First-principles data

Formula; Symmetry; Method; Energy of formation [eV per atom]
Al4P3As; Amm2; DFT-PBE; -0.62
ordered In₀.₅Ga₀.₅P; P3m1, No. 156; DFT (LDA); -0.27